Calculated properties

- Tl2Cu(SeO3)2 (C2/m): r²SCAN+rVV10 hole mass along the b-axis 2.5 m_e, valence-band hole effective mass at an angle of 11° to the reciprocal axis c* 3.4 m_e
- MgSn₄Te₅ (R3̄m, no. 166): r²SCAN+rVV10 K/G 1.72, longitudinal sound velocity vL 3.71 km s⁻¹, shear wave velocity 2.12 km s⁻¹, average elastic wave velocity vm 2.36 km s⁻¹, Debye temperature (ΘD) 224 K, lower limit of lattice thermal conductivity 0.45 W/mK
- Cs₂Er₂NpSe₆ (C2/m, no. 12): r²SCAN+rVV10 DOS effective mass md* of the conduction band 6.3 m_e, effective density of states in the conduction band at 300 K 4e+20 cm^-3, energy separation to the next conduction band of the same spin 0.00 eV, mh 5.4 m_e, valence-band density-of-states effective mass 6.6 m_e, effective density of states in the valence band at 300 K 4.3e+20 cm^-3
- LiScIn₂I₆ (R3, no. 146): r²SCAN+rVV10 mean net atomic charge of Li from Bader analysis 0.91 e, mean net atomic charge of Sc from Bader analysis 1.80 e, mean net atomic charge of In from Bader analysis 0.68 e, mean net atomic charge of I from Bader analysis -0.68 e
- Zr4InC3 (P63/mmc): r²SCAN interband ε2 averaged over 800–2500 nm 24
- Zn2InTeO6 (C2/c): r²SCAN E(VB) − E(VB−1) in the spin channel of the valence-band maximum 2.30 eV
- K4Zn2GeSi (Amm2): r²SCAN K0 19 GPa
- TaCuAu (P6̄m2, no. 187): r²SCAN lightness (L*) 84, CIE a* -1, b* value 3, CIE 1976 a,b chroma 3
- RuRhAlSi (F4̄3m, no. 216): r²SCAN mean net atomic charge of Ru from Bader analysis -1.41 e, mean net atomic charge of Rh from Bader analysis -1.42 e, mean net atomic charge of Al from Bader analysis 2.19 e, mean net atomic charge of Si from Bader analysis 0.64 e
- Zr4AuGaN2 (P-6m2): r²SCAN hyperbolic spectral bandwidth Δ(ħω) 0.00 eV, interband ε2 averaged over 800–2500 nm 36
- Ag₂PdGeSe₄ (I4̄, no. 82): r²SCAN+rVV10 reflectance trough wavelength 490 nm, reflectance R(λ_dip) 20 %
- CuMgMn₃O₈ (C2/m, no. 12): r²SCAN+U electric field gradient Vzz at Cu -1.96 ×10²¹ V/m², asymmetry parameter of the electric field gradient at Cu 0.75, modulus of the copper nuclear quadrupole coupling e²Qq/h 10.5 MHz, max. NQR freq. (Cu) 5.70 MHz, electric field gradient Vzz at Mg -1.45 ×10²¹ V/m², asymmetry parameter of the electric field gradient at Mg 0.04